barium gallium germanide (BaGa2Ge2) (Cmcm, orthorhombic) | r2SCAN | mean Bader basin volume (Ba) 27.6 Å³ | mean Bader basin volume (Ga) 21.9 Å³ | mean Bader basin volume (Ge) 24.7 Å³
TiPtCu2 (P21/m) | r2SCAN | colour CIELAB (L*) 79 | colour CIELAB (a*) -1 | colour CIELAB (b*) 4 | colour CIELAB (C*) 4
Cs3HIF (P21/m, monoclinic) | HSE06 | calculated least direct gap 4.19 eV | calculated band gap with spin-orbit coupling 4.10 eV | calculated least direct gap with spin-orbit coupling 4.18 eV
Ge3(PO4)F3 (R3, rhombohedral) | r2SCAN | gap slope with pressure -25.2 meV/GPa | calculated gap slope with log volume 0.36 eV | calculated least direct gap slope with log volume -0.50 eV | hydrostatic bulk modulus 14.2 GPa
Rb3Cd2Br3Cl4 (Immm, orthorhombic) | HSE06 | calculated least direct gap 3.59 eV | calculated band gap with spin-orbit coupling 3.07 eV
Pb2CeFeO6 (R3) | r2SCAN+U shifted to the HSE06 gap | calculated onset above band gap 0.36 eV | onset of direct absorption at 10 per μm 1.27 eV | direct absorption at 589 nm 5.4 per μm | efficiency of an ideal solar cell 0.5 μm thick by direct absorption 19.6 %
intermetallic Rh3Ir (P4/mmm, tetragonal) | r2SCAN | permittivity at 633 nm (ε1) -37 | permittivity at 633 nm (ε2) 36
yttrium nickel ruthenium arsenide (Y2Ni3RuAs4) (P-4m2, tetragonal) | r2SCAN | magnetisation 0.042 T | spin polarisation at Fermi level 35 %